WMoN2 (P3m1, No. 156) was studied in r²SCAN (remark: without LO-TO splitting), where its ω_max(Γ) equals 724 cm-1.

VPtS2Se2 (P3m1, No. 156) (on the lattice of SnPtS2Se2) was studied in PBE+D3(BJ), where its average distance from each atom to its closest neighbor equals 2.471 Å and its average nearest-neighbor distance at the 6-coordinate V site equals 2.513 Å.

Zn5Sn (R32, No. 155) was studied in WC, where its computed Eg equals 0.00 eV.

LaYGa2O6 (P4/mmm, No. 123) was studied in RPBE, where its electron effective mass m* equals 0.62 m_e.

Within r²SCAN, TiC3O8 (Cmmm) is found to have an E_form of -0.24 eV/atom.

Within EAM (force field), Ti2AlCu (P4mm) is found to have a bulk elastic modulus of 67 GPa.

Within HSE06@PBE, InNbC2 (P63mc) (+2.4% biaxial strain in the (11-20) plane) (remark: doubtful: the step to a band edge, which was taken from another method's bands, may not hold here) is found to have a computed Eg of 1.09 eV.

Bi4NO4Br (C2/m, No. 12) (-4.5% uniaxial strain along [010], other dimensions held) was studied in GGA-PBE, where its computed lowest direct bandgap equals 0.659 eV.